Calculated properties

Calculations on HfZr9Sn2 (space group P4/mmm) with r2SCAN meta-GGA (remark: metallic, and in good metals electrons carry most of the heat) yield a bulk modulus divided by modulus of rigidity of 2.39, a longitudinal sound velocity of 4.55 km/s, a transverse elastic wave velocity v_t of 2.36 km/s, a Debye sound velocity v_D of 2.64 km/s, a T_Debye of 278 K and a lower limit of lattice thermal conductivity of 0.64 W/(m·K). With HSE06 hybrid DFT, we obtain for monoclinic UCa₂K₂S₆ (space group C2/m, monoclinic) a calculated minimum direct energy gap of 2.49 eV, a calculated band-gap energy (incl. SOC) of 2.29 eV and a calculated direct band gap with SOC of 2.30 eV.